Computed values

We ran harmonic transition-state theory on r2SCAN+rVV10//rev-vdW-DF2 on the reaction AlHI* → AlH* + I* on Mo(110) (remark: the same calculation in rev-vdW-DF2 missed its lab check on barriers; an adsorbate has partly split) and found that its log10 of the forward rate constant in s⁻¹ (200 °C) is 11.9, its log10 of the forward rate constant in s⁻¹ (300 °C) is 11.9 and its log10 of the forward rate constant in s⁻¹ (400 °C) is 12.0. When a free-standing (100) film of 2 cation layers cut from body-centred tetragonal (P42/mnm) GaN (indices in the a, b, c = 5.5, 5.5, 3.2 Å setting, adsorbate-free) is calculated with HSE06 on r2SCAN+rVV10 geometries (remark: not checked against measurements), the surface energy (mean of both faces) is 1.04 J/m2, the energy relative to the bulk wurtzite (P63mc) phase is 670.6 meV per cation, the energy of the crystal that it was cut from relative to the bulk wurtzite (P63mc) phase is 103.4 meV per cation and the magnitude of the difference between its faces' vacuum levels is 0.00 eV. We ran transition-state theory on ωB97M-V//r2SCAN+rVV10 on the reaction O-H* + SiH4 → O-SiH3* + H2 on amorphous HfO2 with 6.7 OH per nm² (1.19 nm² cell, gas at 10 Pa) (remark: r2SCAN+rVV10 missed its lab check on sticking probabilities; one patch of a glass that a learned potential made) and found that its Arrhenius activation energy of the reaction from the adsorbed state (250 °C) is 0.86 eV, its log10 of the rate constant of the reaction from the adsorbed state in s⁻¹ (250 °C) is 2.9, its log10 of the reverse rate constant in s⁻¹ (250 °C) is 0.3 and its log10 of the reaction probability per collision (250 °C) is -8.2. We ran transition-state theory on r2SCAN+rVV10 on the reaction Si-C + H2O → Si-OH + H-C of one molecule with one Si-C bond in Si₃₂C₁₆O₄₈H₃₂ model of organosilicate glass (SiCOH) in which one bridge in four is CH₂ (one bond chosen as representative, 1.87 Å long, coordination 2 O + 2 C at the attacked Si and 2 H + 2 Si at the leaving C, angles to the bond at that C 108°, 108°, 120°) (remark: not checked against measurements; the glass is a bond-switching model; no tunnelling or back reaction) and found that its log10 of the prefactor in s⁻¹ (including the zero-point term, 900 °C) is 12.0. We ran ωB97X-D3(BJ) on gaseous GeCl2(C2H4)⁻ (doublet, anion of: dichloro(ethylene)germanium) and found that its shortest Ge-Cl distance (center to ligand) is 2.312 Å, its longest Ge-Cl distance (center to ligand) is 2.326 Å, its shortest Ge-C distance (center to ligand) is 2.076 Å, its longest Ge-C distance (center to ligand) is 2.907 Å, its smallest C2H4-Ge-Cl angle is 89 degrees and its largest C2H4-Ge-Cl angle is 109 degrees. We ran PBEsol on r2SCAN geometries on vacancy-mediated Ni diffusion in Hf1 N1 in Fm3̄m, No. 225 (substituting for Hf, as a complex with a vacant Hf site) (remark: the same calculation in r2SCAN missed its lab check) and found that its activation energy of diffusion at a fixed vacancy concentration is 2.93 eV. We ran harmonic transition-state theory on r2SCAN+rVV10//rev-vdW-DF2 on the reaction [CH3][N]1[Si]2[N]([CH3])[C]12[CH3]* → cyclo[C(CH3)(NCH3)N(CH3)Si]* on Ir(111) (remark: the same calculation in rev-vdW-DF2 missed its lab check on barriers; only an estimate, as no saddle converged; further bonds break past the saddle) and found that its log10 of the forward rate constant in s⁻¹ (200 °C) is -1.4, its log10 of the forward rate constant in s⁻¹ (300 °C) is 0.7, its log10 of the forward rate constant in s⁻¹ (400 °C) is 2.2 and its log10 of the backward rate constant in s⁻¹ (300 °C) is 7.3. We ran DFT-r2SCAN on O vacancy with added F near the amorphous SiO₂/amorphous InGaZnO₄ interface (model 2) (1.8 Å into the a-SiO₂ from interface 2) (remark: one site in one model; not checked against measurements) and found that its binding energy (positive if bound) relative to interstitial F 5.4 Å into the amorphous SiO2 (Fermi level at the VBM of amorphous InGaZnO4) is 2.87 eV, its binding energy (positive if bound) relative to interstitial F 5.4 Å into the amorphous SiO2 (Fermi level at mid-gap of amorphous InGaZnO4) is 3.62 eV and its binding energy (positive if bound) relative to interstitial F 5.4 Å into the amorphous SiO2 (Fermi level at the CBM of amorphous InGaZnO4) is 4.07 eV.